r2SCAN+rVV10 gives TlHgI (P4/nmm, tetragonal) an electron effective mass of 0.19 m_e. DFT (r2SCAN) gives Ba2Sr(AsO4)2 (R-3m) an electron effective mass of 0.44 m_e. DFT (r2SCAN) gives Cs2K2IrO6 (C2/m) an electron effective mass of 5.70 m_e. r2SCAN+rVV10 predicts that K4VS4 (P42/nmc, tetragonal) has an electron effective mass of 6.60 m_e. DFT (r2SCAN) gives Cs2SrThO4 (P2/m, monoclinic) an electron effective mass of 0.56 m_e. r2SCAN+rVV10 predicts that Sn3GeSe4 (Pmn21, orthorhombic) has an electron effective mass of 0.29 m_e. DFT (r2SCAN) predicts that Li3Sm2TmSe6 (C2/m, monoclinic) has an electron effective mass of 0.45 m_e. r2SCAN+rVV10 gives InAlSb2 (P-4m2, tetragonal) an electron effective mass of 0.15 m_e. r2SCAN+rVV10 gives C10H10AgClN4O4S (P21212, orthorhombic) an electron effective mass of 6.00 m_e. r2SCAN+rVV10 predicts that Ba2MnHfTe5 (Cmc21, orthorhombic) has an electron effective mass of 0.45 m_e. hybrid DFT (HSE06) gives Bi4MnS7 (C2/m, monoclinic) an electron effective mass of 0.24 m_e. DFT (r2SCAN) gives RbNaScF5 (C2/c) an electron effective mass of 3.50 m_e. r2SCAN+rVV10 predicts that Fr3IBr2 (P-3m1) has an electron effective mass of 0.34 m_e. r2SCAN+rVV10 predicts that KNaPuBr6 (P-31c, trigonal) has an electron effective mass of 36.00 m_e. r2SCAN+rVV10 predicts that Ca3BiI3 (Pm-3m, cubic) has an electron effective mass of 0.45 m_e. DFT (r2SCAN) predicts that Na5AuAs2 (R-3m, rhombohedral) has an electron effective mass of 0.55 m_e.